compound & symmetry & case & theory & remark & result \\
\hline
ScFeGe (10-10) surface & #189 & - & r²SCAN & - & r2SCAN E$_{ads}$(CH$_{4}$, molecular) -0.32 eV \\
Sr(C$_{3}$HO$_{4}$N$_{4}$)$_{2}$·4H$_{2}$O (110) surface & #15 & - & band alignment in G0W0 (on r2SCAN's bands) & about 0.8 eV more on a face of like energy & G₀W₀ ionization energy (IE) of the lowest-energy facet 8.22 eV; electron affinity χ of the lowest-energy surface from G_0W_0 3.82 eV \\
PrPaO$_{4}$ & #141 & - & r²SCAN & - & V/N 13.8 Å3/atom \\
CsAlTe$_{3}$ & #14 & - & r2SCAN+rVV10 & - & V/N 39.3 Å3/atom \\
Sc10Ge3Sb3 & Amm2 & - & r²SCAN & - & magnetic moment per atom 0.00 μ_B/atom \\
Ba9In4 & I4/m & - & r2SCAN+rVV10 & the magnetic order is undecided & max. atomic moment 0.07 Bohr magnetons; μ_0M_s 0.01 T; unsigned degree of spin polarisation at E$_{F}$ 8 % \\
Ce$_{2}$OsSi & #160 & - & r²SCAN & - & bulk elastic modulus 97 GPa \\
Ag$_{2}$HfTe$_{3}$ & #12 & - & r2SCAN+rVV10 & - & theoretical density 7.82 g/cm^3; energy relative to competing phases 23 meV per atom; E$_{coh}$ 3.93 eV/atom \\
BiNbO4 & Pnna & interstitial Co & r2SCAN, against HSE06's band edges & - & E$_{C}$ − E$_{D}$ 0.63 eV; acceptor charge transition level referenced to the VBM 3.71 eV; depth of the deepest CTL from the closest band edge 1.95 eV \\
ZrRh & #62 & - & r²SCAN & - & degree of elongation of the equilibrium particle shape 1.04; flatness of the equilibrium crystal shape 1.08; proportion of the equilibrium particle surface occupied by the dominant facet type 23 %; weighted surface energy of the Wulff shape 1.887 J/m²; nanoparticle formation energy (size 5 nm) -0.603 eV/atom; sphericity (Wulff construction) 0.95 \\
HfZr5N3 & Cmmm & (100) surface & r²SCAN & - & vacuum work function 3.33 eV \\
AgZn$_{2}$AlO$_{4}$ & #121 & carriers: electrons & PBEsol, with the gap widened to HSE06's & - & high-frequency dielectric constant with the band gap corrected to the HSE06 value 4.0; static relative permittivity ε$_{r}$ with the bandgap opened to match HSE06 9.4 \\